Formula & Case & Method & Largest atomic spin magnetic moment [μ_B] & Elastic strain energy [meV atom⁻¹] & in-plane uniaxial stress (+ tensile, − compressive) [N/m] \\
\hline
MnSb$_2$F$_{12}$ & free-standing 2D crystal, +1.5% uniaxial strain in its plane, at right angles to a shortest lattice vector, other dimensions held & DFT-r2SCAN & 4.262 & 0.376 & 0.480 \\